Simulation summary

RPBE on rescaled r²SCAN geometries predicts that cleavage through a sheet of Re on Ir sites in the (111) plane of cubic Ir (iridium) (Fm-3m) (Re coverage 3.91 atoms nm⁻² or 1 per 4 primitive 1×1 cells, no net cell charge, cleavage through a 2.22 Å interlayer gap) (remark: not checked against measurements) has a change in the work of rigid separation from the pure host value, per rhenium atom of 0.56 eV, a rigid-block cohesive strength estimated at the separation of maximum traction in r2SCAN of 39.5 GPa and a peak traction change Δσ_max/σ_max,0 relative to the pure crystal (estimated at the r²SCAN peak opening) of 5.9 %.
r²SCAN+rVV10 on r²SCAN geometries predicts that cleavage through a sheet of Re on Mo sites in the (001) plane of tetragonal MoSi2 (molybdenum disilicide) (I4/mmm) (C11b structure, Re sheet of 2.44 nm⁻² or 1 per 4 primitive surface cells, uncharged cell, fracture plane between atomic layers spaced 1.33 Å, Si outermost on each face) (remark: not checked against measurements) has a change in the work of rigid separation from the pure host value, per rhenium atom of -0.16 eV, a rigid-block cohesive strength estimated at the separation of maximum traction in r2SCAN of 37.1 GPa and a peak traction change Δσ_max/σ_max,0 relative to the pure crystal (estimated at the r²SCAN peak opening) of 2.2 %.